- SrSn3Se4 [R3m, #160]: HSEsol formation energy -0.9 eV per atom
- Na2Cu2HfS4 [C2/m, #12]: r2SCAN+rVV10 formation energy -1.2 eV per atom